First-principles data

Ba₅Mg (P4/mmm), (110) slab, 12.3 Å thick | HISS | E_vac − EF 2.4 eV
In₂Ga₃As₄Sb (I4̄m2), neutral interstitial As, 30-atom supercell | SOGGA11 | calculated energy gap between occupied and unoccupied states 0.000 eV
ZrNiAl (P6̄2m) | DFT-PBEsol | ΔHf -0.7 eV per atom
Cs₃K₂AgSb₂ (R3̄m), (112̄0) slab, 9.3 Å thick | DFT (LDA) | E_vac − E_VBM 2.8 eV
TaTi₂W₄Cr (C2/m) | DFT-r2SCAN | calculated band-gap energy 0.0 eV
Ga₄AlPSb₄ (Imm2), (100) slab, 8.5 Å thick | DFT-r2SCAN | surface energy γ 0.6 J m⁻²
MgAg₂SiS₄ (I4̄2m), (100) slab, 13.7 Å thick | MACE-MPA-0+D3(BJ) (machine-learned potential) | surface energy γ 0.9 J m⁻²
CdHgC₄N₄S₄ (P1), neutral N vacancy defect, 28-atom supercell | DFT-r2SCAN | avg. 1NN radial relaxation around the defect (+ outward, − inward) -0.750 Å | displacement d_max of the most displaced host atom 0.852 Å
TaPt₂ (Pnma), (001) slab, 4.3 Å thick | mBEEF | calculated band-gap energy 0.0 eV
Zn₄SSe₃ (Cm), (010) slab, 5.9 Å thick | DFT-PBEsol | E_vac − E_VBM 5.7 eV
MnAl (Pm3̄m), Re atom occupying a Mn lattice site, 1/16 substitution | r²SCAN+rVV10 | DOS within ~0.4 eV of EF 0.506 states/eV per atom | spin polarization around the Fermi energy -36.08 % | total spin moment per cell 48.6 Bohr magnetons | highest spin moment of any atom 3.473 Bohr magnetons
Mg₄La₂AuAg (Amm2) | DFT-PBEsol | DOS within ~0.4 eV of EF 0.643 states/eV per atom
Pd5AuAl6 (P2/m), (001) surface, 6.5 Å film | DFT-r2SCAN | E_vac − EF 4.7 eV
SrCaI₄ (P2/m) | HISS+SOC (remark: doubtful) | conduction-band effective mass 0.61 m0
Ta₃CSe₃, neutral C vacancy defect in a sheet, 28-atom supercell | r²SCAN+D3(BJ) | calculated energy gap between occupied and unoccupied states 0.000 eV
HfSe₃ (P2₁/m), Mg atom occupying a Hf lattice site, 1/8 substitution | DFT-HSE06 (remark: doubtful: it includes the strain energy of another functional's geometry) | substitution energy 3.9 eV